Simulation summary

With HSEsol, we obtain for (NH4)3KSn4F12 (P1) a net magnetic moment μ of 0.00 Bohr magnetons per atom.
Calculations on FeGa3 (P42/mnm) with r2SCAN+rVV10 yield a net magnetic moment μ of 0.00 Bohr magnetons per atom.
Calculations on GaScGe2 (Cmcm) with r2SCAN meta-GGA yield a net magnetic moment μ of 0.00 Bohr magnetons per atom.
Calculations on SiP2O7 (P63/m) with r2SCAN meta-GGA yield a net magnetic moment μ of 0.00 Bohr magnetons per atom.
With r2SCAN meta-GGA, we obtain for Cu29O16 (R-3m) (remark: the magnetic order is undecided) a net magnetic moment μ of 0.04 Bohr magnetons per atom.
With r2SCAN+rVV10, we obtain for NaSiTe2 (P-421c) a net magnetic moment μ of 0.00 Bohr magnetons per atom.
Calculations on A-site-ordered perovskite Fe4Cu3YO12 with r2SCAN+U yield a net magnetic moment μ of 0.00 Bohr magnetons per atom.
Calculations on SnCuCsSe3 (Cmcm) with r2SCAN+rVV10 yield a net magnetic moment μ of 0.00 Bohr magnetons per atom.
With r2SCAN+rVV10, we obtain for Zn13MgP4Se8 (P-42m) a net magnetic moment μ of 0.00 Bohr magnetons per atom.
With r2SCAN+rVV10, we obtain for Ti9CsB12Sb6 (P-31m) a net magnetic moment μ of 0.00 Bohr magnetons per atom.
With r2SCAN meta-GGA, we obtain for TcW8Si (Pmma) a net magnetic moment μ of 0.00 Bohr magnetons per atom.
Calculations on Ca4Ga7AlO16 (Pm) with r2SCAN meta-GGA yield a net magnetic moment μ of 0.00 Bohr magnetons per atom.
Calculations on Sn7BeCo16Fe8 (Fm-3m) with r2SCAN meta-GGA yield a net magnetic moment μ of 1.44 Bohr magnetons per atom.
With HSE06+D3, we obtain for Ge2P2Se6 (Pc) a net magnetic moment μ of 0.00 Bohr magnetons per atom.
Calculations on Fe3B2O6 (Pnnm) with r2SCAN meta-GGA yield a net magnetic moment μ of 0.00 Bohr magnetons per atom.
With r2SCAN meta-GGA, we obtain for Ba6Y6RhPd24Zn8 (Pm-3m) a net magnetic moment μ of 0.00 Bohr magnetons per atom.